Computed values

| Compound | Space group | Functional | Result |
|---|---|---|---|
| tetragonal Pr2Pd2Cd intermetallic | P4/mbm | r²SCAN | avg. Bader vol. (Pr) 21.4 Å^3; avg. Bader vol. (Pd) 25.1 Å^3; avg. Bader vol. (Cd) 27.5 Å^3 |
| rhombohedral yttrium iridium bromide Y7IrBr12 | R-3 | r²SCAN+rVV10 | avg. Bader vol. (Y) 16.1 Å^3; avg. Bader vol. (Ir) 39.9 Å^3; avg. Bader vol. (Br) 38.6 Å^3 |
| hexagonal cesium potassium gallium antimonide Cs6K3GaSb4 | P63/mmc | r²SCAN+rVV10 | avg. Bader vol. (Cs) 41.5 Å^3; avg. Bader vol. (K) 24.1 Å^3; avg. Bader vol. (Ga) 25.1 Å^3; avg. Bader vol. (Sb) 60.8 Å^3 |
| tetragonal Rh4CuIn3 intermetallic | P4/mmm | r²SCAN | avg. Bader vol. (Rh) 17.3 Å^3; avg. Bader vol. (Cu) 11.8 Å^3; avg. Bader vol. (In) 14.3 Å^3 |
| orthorhombic sodium aluminum oxide Na5AlO4 | Pbca | r²SCAN | avg. Bader vol. (Na) 9.0 Å^3; avg. Bader vol. (Al) 3.6 Å^3; avg. Bader vol. (O) 20.8 Å^3 |
| triclinic Ba8Ga10O5(BO3)12 | P-1 | r²SCAN | avg. Bader vol. (Ba) 23.8 Å^3; avg. Bader vol. (Ga) 8.7 Å^3; avg. Bader vol. (B) 1.6 Å^3; avg. Bader vol. (O) 15.9 Å^3 |
| hexagonal Zr4AlC2Se | P-6m2 | r²SCAN | avg. Bader vol. (Zr) 13.9 Å^3; avg. Bader vol. (Al) 26.8 Å^3; avg. Bader vol. (C) 15.1 Å^3; avg. Bader vol. (Se) 23.3 Å^3 |
| monoclinic cesium rubidium gold phosphide CsRb3Au2P2 | Pm | r²SCAN+rVV10 | avg. Bader vol. (Cs) 35.7 Å^3; avg. Bader vol. (Rb) 28.3 Å^3; avg. Bader vol. (Au) 30.9 Å^3; avg. Bader vol. (P) 33.4 Å^3 |
| monoclinic Cs5IF4 | C2/m | r²SCAN+rVV10 | avg. Bader vol. (Cs) 37.1 Å^3; avg. Bader vol. (I) 59.1 Å^3; avg. Bader vol. (F) 18.5 Å^3 |
| rhombohedral Ca2PdAl3 intermetallic | R-3m | r²SCAN | avg. Bader vol. (Ca) 14.0 Å^3; avg. Bader vol. (Pd) 29.1 Å^3; avg. Bader vol. (Al) 21.1 Å^3 |
| triclinic C3H10Cl5Hg2N | P-1 | r²SCAN+rVV10 | avg. Bader vol. (N) 8.7 Å^3; avg. Bader vol. (H) 5.9 Å^3; avg. Bader vol. (Hg) 23.1 Å^3; avg. Bader vol. (C) 9.5 Å^3; avg. Bader vol. (Cl) 31.3 Å^3 |
| monoclinic TbYO2Te | P21/m | r²SCAN | avg. Bader vol. (Tb) 15.5 Å^3; avg. Bader vol. (Y) 14.1 Å^3; avg. Bader vol. (O) 14.1 Å^3; avg. Bader vol. (Te) 44.5 Å^3 |